BaAg₂SnS₂Se₂ [C2] | PET-OMat-S+D3(BJ) (machine-learned potential) | lowest optical phonon at the zone centre (negative if imaginary) 40.78 cm⁻¹
Cd₅S₃Te₂ [C2] | DFT (r2SCAN) | mean electron mass 0.12 m_e
cesium rubidium sulfide (CsRbS) [P4₂/mmc] | DFT (r2SCAN) | volume 42.5 Å³/atom
NbIrSn [F-43m] | MACE-MPA-0 (machine-learned potential) | lowest optical phonon at the zone centre (negative if imaginary) 149.9 cm⁻¹
L12-ordered CoPt₃ | DFT (r2SCAN) (remark: without LO-TO splitting) | top optical phonon 199 cm-1
Ca4SSe3 [Cmmm] | DFT-PBEsol (remark: without LO-TO splitting) | top optical phonon 266 cm-1
Sr2YAgTe4 [P2/m] | DFT-PBEsol (remark: without LO-TO splitting) | top optical phonon 171 cm-1
Cs2CaCl2I2 [I4/mmm], +3% uniaxial strain along [100], other dimensions held | MACE-MPA-0 (machine-learned potential) | energy relative to the unstrained cell 3.504 meV/atom | uniaxial stress, positive in tension 0.840 GPa
scandium aluminum nitride (Sc₂AlN₃) [I4/mmm], +1.5% uniaxial strain along [001] | BLYP | calculated band gap 0.44 eV
TaWS4 [P-6m2] | RPA@r²SCAN | energy of formation -1.10 eV/atom
magnesium vanadium oxide (MgVO₂) [C2/m], +1% uniaxial strain along [100] | AM05+SOC | calculated band gap 0.00 eV
Ca5NbO6 [C2/m], +1.2% uniaxial strain along [100] | hybrid DFT (HSE06) (remark: doubtful: this method may have relaxed the cell to another structure than the given one) | density of states within about 0.4 eV of the Fermi level 0.211 states/eV per atom